formula, space group, system, method, remark, result
a single W adatom on one layer of pseudomorphic Pd on Cu(100), -, -, r2SCAN+rVV10, "this method missed its lab check on metal adatoms; a lower site may have been missed; the adatom is metastable, as it's lower once it enters or rearranges the surface; the adatom is partly embedded, or the surface buckles under it; the added element's arrangement is assumed", adsorption energy from the free atom (negative if bound) -5.002 eV
TaN (tantalum nitride), P6̄2m, "vacancy-assisted Si migration, on Ta's site, paired with a vacancy of Ta", PBEsol on r2SCAN geometries, not checked against measurements; may not be converged with the cell's size, solute-vacancy binding energy (positive if they attract) -0.04 eV
"silylated SiO₂ (α-cristobalite, (101) face) with 2.4 –OSi(CH₃)₃ and 2.4 residual OH per nm²", -, "Cl atom (bonded to Nb; Cl-Nb 2.32 Å; one of 4 alike) of intact adsorbed NbCl5, coverage 0.61 per nm²", r2SCAN+rVV10, one of several forms of this termination, height above the adsorbate-free surface's top heavy atom -1.5 Å
bare Ru(101̄0) surface, -, "ordered monolayer of the carboxylic acid C9H18O2 (R-COOH → RCOO* + ½ H2, R = octyl), 4.36 molecules per nm², 1 per cell", rev-vdW-DF2, this kind of calculation missed its lab check; such tilts were far too large, tilt of the tails from the surface normal 41 degrees
baddeleyite-type hafnium oxide, -, "Al–Al defect pair (Al(Hf)–Al(Hf)), net spin 2 μB at charge +2 and 1 μB at charge +1", DD-r2SCAN, "the same atoms are lower as another defect; the host also self-traps holes; from an extrapolated curve; such barriers missed their lab check, and real ones can be far lower", classical capture barrier from the configuration-coordinate curves (hole capture at charge +1) 0.06 eV; Marcus capture barrier (hole capture at charge +1) 0.06 eV
surface reaction BOC(CF₃)(CHC(CF₃)(O))(ads) → hfac(ads) + B(ads) on Ir(100), -, hfac: hexafluoroacetylacetonate, r2SCAN+rVV10//rev-vdW-DF2, not checked against measurements, reaction energy (each species adsorbed separately) -0.13 eV
HfSiO4, I41/amd, "La on Hf's site next to a vacancy of O, charge +2, spin 1/2, about C1 symmetry, nucleus: O with 1 Si at 1.64 Å and 2 Hf at 2.11 to 2.26 Å, 2.68 Å from the atom with the most spin", r2SCAN on HSE06 geometries, the defect's images may have set the spin's place; in a test radical the isotropic part was over 25% off the all-electron value, isotropic ¹⁷O hyperfine coupling a -5.84 MHz; axial ¹⁷O hyperfine coupling b (A∥ = a + 2b) -2.67 MHz
monolayer SiSe (SnS type), -, "in a form with the polar displacement along the diagonal, on its own relaxed lattice", PBEsol, "not checked against measurements; the gap closes away from the polar form, so it's sensitive to the k-mesh; the gap closes, so it's sensitive to the k-mesh", energy relative to the polar form 15.02 meV per 4-atom cell
amorphous In-Zn oxide (In:Zn = 1:2), -, "Zn atom (bonded to 5 O; 3.22 Å from the defect) at interstitial H (charge -1; as H on metal; nearest metals Zn at 1.9 Å, In at 1.9 Å, Zn at 1.9 Å, Zn at 3.2 Å and Zn at 3.2 Å)", r2SCAN, "not checked against measurements; a learned potential made the glass; usually not the lowest form at this charge; includes a lasting rearrangement of the glass; without the cell's charged background, about 0.2 eV higher per unit of positive charge; with the core hole its sign may differ", initial-state Zn 1s binding-energy shift (relative to its element's mean in the defect-free film) 0.02 eV; initial-state Zn 1s binding-energy shift (relative to the same atom without the defect) 0.16 eV
the gas-phase abstraction SiH(CH3)3 + F → SiH(CH2)(CH3)2 + HF, -, -, ωB97M-V//ωB97X-D3(BJ), -, reaction enthalpy at 298 K -136.5 kJ/mol; Gibbs energy of reaction at 100 °C and 1 bar -148.8 kJ/mol; Gibbs energy of reaction at 200 °C and 1 bar -152.0 kJ/mol; Gibbs energy of reaction at 300 °C and 1 bar -155.3 kJ/mol; Gibbs energy of reaction at 400 °C and 1 bar -158.5 kJ/mol
amorphous InGaZnO4 with 6.9 OH per nm², -, "reaction O-SnCl3* + H2O → O-SnCl2(OH)* + HCl (co-reactant's ligand exchange; following O-H* + SnCl4 → O-SnCl3* + HCl; the grafted Sn is bonded to one O and one OH of the surface), 1.16 nm² cell", rev-vdW-DF2//r2SCAN+rVV10, not checked against measurements; includes a rearrangement of the surface; one patch of a glass that a learned potential made; other bonds change too, adsorption energy before reaction (negative if bound) -0.92 eV
cubic boron arsenide, -, Pb-on-B substitution, r2SCAN, -, "distance from the Pb atom to its nearest neighbour, As (charge +1) 2.45 Å; displacement of the Pb atom from the lattice site (charge +1) 0.09 Å; distance from the Pb atom to its nearest neighbour, As (charge 0) 2.47 Å; displacement of the Pb atom from the lattice site (charge 0) 0.11 Å"